Computed values

HSE06 gives Cd2GeSe4 (Fmm2, #42) a median of the optical transition energies of 5.877 eV.

PBEsol gives a neutral La vacancy (3-fold site) in La8As5P (I-4) (28-atom cell, from the pure elements) a formation energy E_f of 2.07 eV.

r2SCAN+rVV10 gives a (010)-oriented FeIrB surface (Fdd2, #43) (9.7 Å thin film) (remark: doubtful: it includes the strain energy of another functional's geometry) an E_surf of 2.29 J m-2.

r2SCAN gives Cd_Ga in Mg8Ga (I4/mmm, #139) (site fraction 1/8) a substitution energy E_sub of 0.10 eV.

r2SCAN gives V_Te⁰ (site 1 of 6) in Cd5Zn3Se2Te6 (R3m, #160) (48 atoms per supercell) a mean outward displacement of first-shell atoms from the defect site of -0.494 angstrom and a maximum atomic displacement in the host lattice of 0.876 angstrom.

HSE06 gives Ba2SiSe2S2 (P21/m, #11) a mass per unit volume of 4.285 g/cm³, a nearest-neighbor distance averaged over all atoms of 2.462 angstrom, a unit-cell edge length a of 6.712 angstrom, a lattice constant b of 7.045 angstrom, a c of 9.090 angstrom and a conventional unit cell angle β of 108.9 °.

PBEsol gives a (110)-oriented Mn4CuAl5 surface (P4/mmm, #123) (7.8 Å thin film) a DOS within ~0.2 eV of EF of 0.638 states/eV per atom, a spin polarization ratio near the Fermi energy of -0.90 % and a largest local magnetic moment (spin contribution) of 2.745 μ_B.

rVV10 predicts that ZrSnSe4 (Cmc21, #36) has an E_form of -0.79 eV atom⁻¹.

rMS-RPBEl predicts that the (001) surface of AuCuIn (I4/mmm) (20.4 Å film) (remark: doubtful) has a DOS within ~0.2 eV of EF of 0.335 states/eV per atom.

mBEEF predicts that Ge substituting for Ga in Hf5Ga (Cmmm) (1 in 6) has a DOS within ~0.4 eV of EF of 1.003 states/eV per atom.

r2SCAN gives Sn_Bi in Cs2Sr2AsBi (P4mm, #99) (site fraction 1/4) a substitution energy E_sub of 1.77 eV.

vdW-DF-C09 predicts that a (010)-oriented RbGeF2Cl surface (P21/m, #11) (18.0 Å thin film) has a CBM depth below vacuum of 2.20 eV.

r2SCAN gives YHfN2 (R-3m, #166) an E_form of -1.99 eV atom⁻¹.

PBEsol+D3 predicts that Te_In⁰ (site 4 of 4) in In4Ga4Se7Te (P1, #1) (32 atoms per supercell) has a net spin magnetization integrated over the cell of 1 μ_B and a largest local magnetic moment (spin contribution) of 0.206 μ_B.

r2SCAN predicts that TiTaAlN (P-6m2, #187) has an average volume per atom of 13.4 Å^3/atom.

MACE-MPA-0 (machine-learned potential) gives V2Pd3 (I4/mmm, #139) an average volume per atom of 14.6 Å^3/atom.